First-principles data

## clean ruthenium (0001) surface, reaction Ru(PhEt)(Et-chd) → Ru(PhEt)* + Et-chd* (Ru(PhEt)(Et-chd) = (1-ethyl-1,4-cyclohexadiene)(ethylbenzene)ruthenium) at a full inhibitor layer of ethanol (bound by EtOH → C2H5O* + ½ H2; 5.7 per nm²), less one molecule per cell,, 1.57 nm² periodic slab model
rev-vdW-DF2//r2SCAN+rVV10 results
remark: not checked against measurements; the inhibitors move aside, over an unknown barrier; the top may be a constrained point on the way into the layer
transition-state energy relative to the separated reactants: 1.44 eV
ΔETS = ETS(with inhibitor) − ETS(without inhibitor), best site on each surface: 3.10 eV

## α-cristobalite SiO2(101) with 4.9 NH2 per nm², reaction NH2* + aniline → NHPh* + NH3, 1.63 nm² cell
ωB97M-V//r2SCAN+rVV10 with a CCSD(T) cluster correction results
remark: r2SCAN+rVV10 missed its lab check on barriers; the slab has a lower form; the surface is metastable, as it has a lower form
transition-state energy relative to the separated reactants: 0.99 eV

## amorphous Al2O3 with 7.2 OH/nm², reaction O-[C4H12NSi]* + MoOCl4 → O-MoOCl3* + [C4H12NSi]Cl at a full inhibitor layer of bis(dimethylamino)dimethylsilane (bound by SiMe2(NMe2)2 + H* → SiC4H12N* + C2H7N; 1.8 per nm²), less one molecule per cell,, 1.11 nm² periodic slab model
r2SCAN+rVV10 results
remark: not checked against measurements; an unconfirmed saddle; one patch of a glass that a learned potential made; other bonds change too; the slab has a lower form
transition-state energy relative to the separated reactants: -0.65 eV
energy barrier with respect to the adsorbed state: 0.41 eV

## clean copper (111) surface, reaction Ru(tmm)(CO)3 → Ru(tmm)(CO)2* + CO* (Ru(tmm)(CO)3 = tricarbonyl(trimethylenemethane)ruthenium) at a full inhibitor layer of iodoethane (bound by EtI → C2H5* + I*; 2.7 per nm²), 1.48 nm² periodic slab model
rev-vdW-DF2//r2SCAN+rVV10 results
remark: not checked against measurements; from a constrained structure, not a true saddle
transition-state energy relative to the separated reactants: 1.13 eV
energy barrier with respect to the adsorbed state: 1.48 eV
ΔETS = ETS(with inhibitor) − ETS(without inhibitor), best site on each surface: 1.20 eV

## amorphous Si3N4 with 4.3 NH2 and 4.3 NH per nm², reaction N-H* + Mo(MeCp)(CO)2(NO) → N-Mo(CO)2(NO)* + MeCpH (Mo(MeCp)(CO)2(NO) = dicarbonyl(methylcyclopentadienyl)(nitrosyl)molybdenum) at a full inhibitor layer of acetic acid (bound by AcOH + NH2* → C2H3O2* + NH3; 4.3 per nm²), less one molecule per cell,, 1.16 nm² cell
HSE06-D3(BJ)//r2SCAN+rVV10 results
remark: not checked against measurements; its edge-sharing tetrahedra may be unusually reactive; one patch of a glass that a learned potential made; the slab has a lower form
transition-state energy relative to the separated reactants: 1.66 eV
energy barrier with respect to the adsorbed state: 2.55 eV
ΔETS = ETS(with inhibitor) − ETS(without inhibitor), best site on each surface: 1.18 eV
energy of the adsorbed products relative to the separated reactants: 1.13 eV
E(separated products) − E(separated reactants): 0.96 eV

## organosilicate glass (SiCOH) with CH2 as a quarter of its bridges (modelled as Si32C16O48H32), reaction Si-O + HCl → Si-Cl + H-O of one molecule with one Si-O bond, at one 1.63 Å bond picked for a low transition state, with the attacked Si bonded to 3 O and 1 C, and the leaving O to 2 Si at an angle of 130° to the bond
r2SCAN on r2SCAN+rVV10 geometries results
remark: barely checked against measurements; the glass is a bond-switching model; probably about 0.2 eV too low, to judge by coupled cluster on molecules; the attacked bond doesn't fully break
reaction barrier measured from the free molecule and the empty glass: 1.11 eV
Ea (from the molecule's lowest state next to the bond): 1.37 eV

## amorphous Ta2O5 with 4.7 OH/nm², reaction [C2H5O]* + MoCl5 → Cl* + [C2H5O]MoCl4 at a full inhibitor layer of ethanol (bound by EtOH + OH* → C2H5O* + H2O; 4.7 per nm²), 1.27 nm² periodic slab model
optB88-vdW//r2SCAN+rVV10 results
remark: not checked against measurements; a higher saddle may lie on the way; from a constrained structure, not a true saddle; one patch of a glass that a learned potential made; the products lie above the transition state; the slab has a lower form; the top may be a constrained point on the way into the layer
transition-state energy relative to the separated reactants: -0.53 eV

## amorphous HfO2 with 6.7 OH per nm², reaction O-H* + HfCp2Cl2 → O-Hf(C5H5)Cl2* + CpH (HfCp2Cl2 = dichlorobis(cyclopentadienyl)hafnium) at a full inhibitor layer of acetic acid (bound by AcOH + OH* → C2H3O2* + H2O; 6.7 per nm²), less one molecule per cell,, 1.19 nm² cell
optB88-vdW//r2SCAN+rVV10 results
remark: not checked against measurements; a surface atom is drawn up, over an unknown barrier; from a constrained structure, not a true saddle; one patch of a glass that a learned potential made; the true top may be higher
transition-state energy relative to the separated reactants: 0.50 eV
energy barrier with respect to the adsorbed state: 1.47 eV
ΔETS = ETS(with inhibitor) − ETS(without inhibitor), best site on each surface: 1.24 eV

## clean tungsten (110) surface, reaction MoCl5 → MoCl4* + Cl* at a full inhibitor layer of acetylacetone (enol) (bound by Hacac → C5H7O2* + ½ H2; 2.7 per nm²), less one molecule per cell,, 1.48 nm² periodic slab model
r2SCAN+rVV10 results
remark: not checked against measurements; from a constrained structure, not a true saddle; other bonds change too
transition-state energy relative to the separated reactants: -6.39 eV
energy barrier with respect to the adsorbed state: 0.38 eV
ΔETS = ETS(with inhibitor) − ETS(without inhibitor), best site on each surface: 0.37 eV

## hydroxylated m-ZrO2(-111) with 4.5 bridging OH/nm², reaction Ru(tmm)(CO)3 → Ru(tmm)(CO)2* + CO (Ru(tmm)(CO)3 = tricarbonyl(trimethylenemethane)ruthenium) at a full inhibitor layer of trimethoxy(propyl)silane (bound by Si(nPr)(OMe)3 + H* → SiC5H13O2* + CH4O; 2.3 per nm²), 1.33 nm² periodic slab model
rev-vdW-DF2//r2SCAN+rVV10 results
remark: not checked against measurements; from a constrained structure, not a true saddle
transition-state energy relative to the separated reactants: 5.23 eV
energy barrier with respect to the adsorbed state: 5.62 eV
ΔETS = ETS(with inhibitor) − ETS(without inhibitor), best site on each surface: 4.31 eV

## hydrogen-free a-SiOC containing 9 at.% carbon (Si42C10O64 cell), reaction Si-C + H2O → Si-OH + H-C of one molecule with one Si-C bond, at one 1.94 Å Si–C bond selected for a low transition-state energy, attacked Si coordinated by 3 O and 1 C, leaving C by 4 Si at 106°, 110° and 114° to that bond
r2SCAN on r2SCAN+rVV10 geometries results
remark: barely checked against measurements; the glass is a bond-switching model; probably about 0.2 eV too low, to judge by coupled cluster on molecules
reaction barrier measured from the free molecule and the empty glass: 0.62 eV
Ea (from the molecule's lowest state next to the bond): 1.02 eV

## glassy Y2Si2O7, reaction Si-O + H2O → Si-OH + H-O of one molecule with one Si-O bond, lowest of all such bonds tested
r2SCAN+rVV10 results
remark: barely checked against measurements; a learned potential made the glass; probably about 0.2 eV too low, to judge by coupled cluster on molecules; the search is unsure in glasses with a metal; the molecule may have easier ways to react; the attacked bond doesn't fully break; includes a lasting rearrangement of the glass; a higher saddle may lie on the way
reaction barrier measured from the free molecule and the empty glass: -0.06 eV

## bare TiN(100) slab, reaction [C2H6N]* + Mo(PhEt)2 → [C2H6N]Mo(PhEt)* + PhEt (Mo(PhEt)2 = bis(ethylbenzene)molybdenum) at a full inhibitor layer of bis(dimethylamino)dimethylsilane (bound by SiMe2(NMe2)2 → SiC4H12N* + C2H6N*; 1.1 per nm²), less one molecule per cell,, 1.78 nm² periodic slab model
r2SCAN+rVV10 results
remark: not checked against measurements; a structure isn't fully relaxed; from a constrained structure, not a true saddle; its electronic state is in doubt; the true top may be higher
transition-state energy relative to the separated reactants: 1.30 eV

## hydrogenated amorphous silicon carbide (a-SiC:H, 42 at.% H, Si40C44H60 cell), reaction Si-CH3 + H2O → Si-OH + CH4 of one molecule with one Si-CH3 bond, single typical site, bond length 1.88 Å, first shell of target Si: 4 C, of leaving C: 3 H and 1 Si, angles to the bond at C: 106°, 108°, 120°
r2SCAN on r2SCAN+rVV10 geometries results
remark: barely checked against measurements; the glass is a bond-switching model; probably about 0.2 eV too low, to judge by coupled cluster on molecules
reaction barrier measured from the free molecule and the empty glass: 2.39 eV
Ea (from the molecule's lowest state next to the bond): 2.46 eV

## wurtzite-type CoO(0001) surface with a bridging OH coverage of 5.7 nm⁻² (model of the native oxide of Co), reaction [C2H3O2]* + MoCl5 → Cl* + [C2H3O2]MoCl4* at a full inhibitor layer of acetic acid (bound by AcOH + OH* → C2H3O2* + H2O; 5.7 per nm²), 1.40 nm² periodic slab model
r2SCAN+rVV10 results
remark: not checked against measurements; from a constrained structure, not a true saddle; its electronic state is in doubt
transition-state energy relative to the separated reactants: -0.64 eV

## bare C54-phase TiSi2(001), reaction Ru(acac)2(CO)2 → Ru(acac)2(CO)* + CO* (with further changes of bonds; Ru(acac)2(CO)2 = bis(acetylacetonato)dicarbonylruthenium), 1.57 nm² periodic slab model
optB88-vdW//r2SCAN+rVV10 results
remark: r2SCAN+rVV10 missed its lab check on barriers; a lower path may exist; the slab has a lower form
transition-state energy relative to the separated reactants: -2.02 eV